## hexagonal La2O3, oxygen self-interstitial paired with zirconium on the lanthanum site, charge +2, spin 1/2, about C1 symmetry, nucleus: Zr with 6 O at 2.05 to 2.33 Å, part of the defect, 2.33 Å from the atom with the most spin
DD-PBE0 on HSE06 geometries results
quadrupole coupling eQVzz/h of ⁹¹Zr: -55.6 MHz
net spin on the atom (in its Voronoi cell): -0.010 electrons

## monoclinic ZrO2 (P21/c), vacant oxygen site paired with niobium on the zirconium site, charge 0, spin 1/2, on the O site with 4 Zr at a mean 2.21 Å, about C1 symmetry, nucleus: Zr with 7 O at 2.05 to 2.28 Å, 3.41 Å from the atom with the most spin
PBEsol on HSE06 geometries results
remark: not checked against measurements
quadrupole coupling eQVzz/h of ⁹¹Zr: -23.0 MHz

## HfO2 (Pca21), zirconium on the hafnium site paired with scandium on the hafnium site, charge 0, spin 1/2, about C1 symmetry, nucleus: Zr with 7 O at 2.02 to 2.29 Å, part of the defect, 3.73 Å from the atom with the most spin
HSE06 results
remark: the electron may be partly the host's own
quadrupole coupling eQVzz/h of ⁹¹Zr: 20.8 MHz
field-gradient asymmetry η: 0.87
net spin on the atom (in its Voronoi cell): -0.001 electrons

## HfZrO4 (Pc), Sr on Hf's site next to a vacancy of O, polar orthorhombic phase, Hf and Zr in alternate (001) planes, charge +1, spin 1/2, on the O site with 2 Hf and 1 Zr at a mean 2.11 Å, about C1 symmetry, nucleus: Zr with 7 O at 2.07 to 2.26 Å, 2.07 Å from the atom with the most spin
r2SCAN on HSE06 geometries results
remark: this charge is never the stable one
quadrupole coupling eQVzz/h of ⁹¹Zr: -26.1 MHz
net spin on the atom (in its Voronoi cell): -0.007 electrons

## zircon (ZrSiO4), hydrogen interstitial paired with lanthanum on the zirconium site, charge -1, spin 1/2, about C1 symmetry, nucleus: Zr with 8 O at 2.15 to 2.36 Å, with the most spin
DD-PBE0 on HSE06 geometries results
remark: not checked against measurements; this charge is never the stable one
quadrupole coupling eQVzz/h of ⁹¹Zr: -47.6 MHz

## bixbyite In2O3 (Ia-3), vacant indium site paired with zirconium on the indium site, charge -1, spin 1/2, on the In site with 6 O at a mean 2.18 Å and the In site with 6 O at a mean 2.19 Å, about C1 symmetry, nucleus: Zr with 6 O at 1.97 to 2.26 Å, part of the defect, 5.37 Å from the atom with the most spin
r2SCAN on HSE06 geometries results
remark: this charge is never the stable one; the sign means little, as η is near 1
quadrupole coupling eQVzz/h of ⁹¹Zr: 37.1 MHz

## α-quartz SiO2 (P3221), N on O's site next to Zr on Si's site, charge +2, spin 1/2, about C1 symmetry, nucleus: Zr with 6 O at 1.87 to 2.89 Å and 1 N at 2.17 Å, part of the defect, 2.17 Å from the atom with the most spin
PBEsol on HSE06 geometries results
quadrupole coupling eQVzz/h of ⁹¹Zr: 23.6 MHz
net spin on the atom (in its Voronoi cell): 0.011 electrons